Computed values

* InGaZnO$_{4}$ (space group P2/m, monoclinic), defect pair of Al replacing Zn and an In monovacancy, Ga and Zn ordered in rows, charge -1, spin 1/2, on the In site with 6 O at a mean 2.19 Å, about Cs symmetry, nucleus: In with 6 O at 2.11 to 2.29 Å, 3.97 Å from the atom with the most spin, mean of 2 alike: r2SCAN on HSE06 geometries quadrupolar coupling constant C$_{Q}$ of ¹¹⁵In -128 MHz, integrated spin magnetization in the atom's Voronoi volume 0.000 electrons
* c-In$_{2}$O$_{3}$, defect pair of F in an interstitial position and F in an interstitial position, charge -1, spin 1/2, about C1 symmetry, nucleus: In with 1 F at 2.16 Å and 6 O at 2.16 to 2.26 Å, 2.16 Å from the atom with the most spin: DD-PBE0 on HSE06 geometries quadrupolar coupling constant C$_{Q}$ of ¹¹⁵In -108 MHz, integrated spin magnetization in the atom's Voronoi volume -0.005 electrons